Calculated properties

Task: estimate the r²SCAN on HSE06 geometries result for lanthanum substituting for zirconium in baddeleyite (ZrO2) (charge 0, spin 1/2, about C1 symmetry, nucleus: Zr with 7 O at 2.03 to 2.33 Å, 3.93 Å from the atom with the most spin) (remark: a lower, rearranged state exists; the isotropic part lacks core polarization; in a test radical the isotropic part was over 25% off the all-electron value).
Answer: Zr-91 spin-dipolar hyperfine constant A_dip (A∥ = A_iso + 2A_dip) -3.90 MHz